Computed values

According to GGA-PBEsol, Ni31Ge6Si6 (No. 150) has a volumetric mass density of 8.56 g/cm3 and a N(E_F) of 0.65 per eV per atom.
According to r2SCAN+rVV10, TaSe2I2(001) (No. 2) has a semilocal ionization energy of 4.92 eV and a CBM depth below vacuum (semi-local functional) of 3.94 eV.
According to r2SCAN+rVV10, LiMgPdSb (No. 216) has a volumetric mass density of 6.33 g/cm3, an E_compound − E_competing phases of 82 meV atom⁻¹, an energy of cohesion of 3.27 eV/atom and a N(E_F) of 0.09 per eV per atom.
At the GGA-PBEsol level, Mg4Rh4Ir3P6 (No. 223) shows an average volume per atom of 14 Å3/atom.